Simulation summary

## IrCoSi₂ (001) (P2₁, no. 4), 9.2 Å thin film
r2SCAN results
work function Φ: 4.65 eV